Calculated properties

| formula | space group | system | theory | remark | surface energy γ [J m⁻²] |
|---|---|---|---|---|---|
| RbLiTeCl6 | P312 | (11-20) surface, 9.9 Å film | r2SCAN+SOC | doubtful: it includes the strain energy of another functional's geometry | 0.24 |
| CrB-type YSi | Cmcm | (001) surface, 5.7 Å film | hybrid DFT (HSE06) | doubtful: it includes the strain energy of another functional's geometry | 1.34 |
| tetragonal K₂MgGeSe₄ | I-42m | (100) slab, 11.9 Å film | MACE-MPA-0 (machine-learned potential) | - | 0.18 |
| triclinic Au₈ZnAl₂ | P-1 | (100) slab, 9.0 Å film | DFT (PBEsol) | doubtful: the cells may differ in a second way, such as a distortion that only some of them made, so their differences needn't come from the stated change | 1.04 |
| rhombohedral Nb₂Mo₃ | R-3m | (10-11) slab, 11.2 Å film | rMS-RPBEl | doubtful: it includes the strain energy of another functional's geometry | 3.13 |
| ZrTa2NbN4 | P-6m2 | (11-20) surface, 6.0 Å film | DFT (r2SCAN) | - | 2.59 |
| Sr2Ga3 | Cmcm | (001) surface, 4.3 Å film | MACE-MPA-0 (machine-learned potential) | - | 0.66 |
| tetragonal RuNiCuAl₂ | I4mm | (110) slab, 8.4 Å film | AM05 | doubtful: it includes the strain energy of another functional's geometry | 2.25 |
| Al2B3As3Sb2 | Imm2 | (010) surface, 5.6 Å film | hybrid DFT (HSE06) | doubtful: it includes the strain energy of another functional's geometry | 0.90 |
| rhombohedral MnFe₃Ni | R3m | (11-20) slab, 8.5 Å film | DFT (PBEsol) | doubtful | 3.06 |
| Al5P2As3 | C2 | (100) surface, 4.4 Å film | hybrid DFT (HSE06) | - | 1.60 |
| ScTa2Ru | Immm | (010) surface, 6.7 Å film | DFT (PBEsol) | - | 2.36 |
| MgSO4 | I41/amd | (100) surface, 9.9 Å film | hybrid DFT (HSE06) | - | 0.25 |
| Mg2LaInSi | I4mm | (100) surface, 8.8 Å film | AM05 | doubtful: it includes the strain energy of another functional's geometry | 1.14 |
| LaRhSi2 | P21/m | (010) surface, 8.2 Å film | r2SCAN+SOC | doubtful: it includes the strain energy of another functional's geometry | 1.27 |
| tetragonal Ba₄CaZn | P4/mmm | (101) slab, 8.0 Å film | DFT (r2SCAN) | - | 0.45 |
| Y2AuZn | Fm-3m | (110) surface, 5.0 Å film | DFT (r2SCAN) | - | 1.10 |
| MgSc2B6 | P6/mmm | (10-10) surface, 9.3 Å film | HSEsol | doubtful: it includes the strain energy of another functional's geometry | 3.31 |
| Sc4Rh2CuZn | R-3m | (10-10) surface, 6.6 Å film | DFT (r2SCAN) | - | 1.60 |
| CoPt2Ni | R-3m | (11-20) surface, 12.0 Å film | DFT (r2SCAN) | - | 2.16 |
| orthorhombic Ba₂In | Pnma | (100) slab, 7.8 Å film | vdW-DF-cx | doubtful: it includes the strain energy of another functional's geometry | 0.77 |
| monoclinic SrGeN₂ | P2₁/c | (001) slab, 5.2 Å film | DFT (PBEsol) | - | 1.21 |
| monoclinic ordered PbSnSe₀.₅Te₁.₅ | C2/m | (100) slab, 14.5 Å film | BEEF-vdW | doubtful: it includes the strain energy of another functional's geometry | 0.32 |
| rhombohedral SrMnF₆ | R-3m | (11-20) slab, 7.1 Å film | hybrid DFT (HSE06) | - | 0.15 |